Task: estimate the rev-vdW-DF2 result for MoO2F2(ads) on Mo(111).
Answer: minimum Mo-Mo bond length between adsorbate and surface 2.58 Å, nearest-neighbour F_ads–Mo_surf distance 2.09 Å, nearest-neighbour O_ads–Mo_surf distance 2.06 Å, maximum Mo-F bond length within the adsorbate 2.09 Å and d(Mo–O) in the adsorbate 1.99 Å